formula; symmetry; functional; mean atomic volume [A^3/atom]
CaSn2; P21/m; HSE06; 27.7
HfSn2GeO8; C2/m; PBEsol; 11.5